{"formula": "Ru impurity at the bcc-Mo Σ11(332)[1-10] STGB", "case": "replacing Mo at the most compressed boundary site, coverage of one solute atom per 0.93 nm²", "xc": "r²SCAN", "remark": "this method missed its lab check", "segregation energy relative to a substitutional site in bulk Mo (negative = favorable segregation) [eV]": -0.02}